r²SCAN run on La3Ag8Al3 intermetallic [C2/m] finished: colour CIELAB (L*) = 82, colour CIELAB (a*) = -1, colour CIELAB (b*) = 5, colour CIELAB (C*) = 5
r2SCAN+rVV10 run on Sr2Ga intermetallic [I4/mmm] finished: mean Bader basin volume (Sr) = 28.4 Å³, mean Bader basin volume (Ga) = 53.5 Å³
r²SCAN run on Ni3Ir [Imm2] finished: volume = 11.7 Å³ per atom
r2SCAN+rVV10 run on 1T-NbS2 finished: shear modulus = 32.8 GPa, Young's modulus = 79.9 GPa, Poisson ratio = 0.22, density = 4.47 g/cm³, hydrostatic bulk modulus = 39.0 GPa, universal anisotropy index = 3.4 [experiment: NbS2 (R3m): density = 4.54 g/cm³; NbS2 (phase not stated): bulk modulus = 57 GPa]